Calculated properties

| Crystal | Symmetry | Method | Remark | Formation energy per atom [eV atom⁻¹] |
|---|---|---|---|---|
| tetragonal TaPd2Cu | P4/mmm, #123 | DFT-HSE06 | doubtful: it includes the strain energy of another functional's geometry | -0.3 |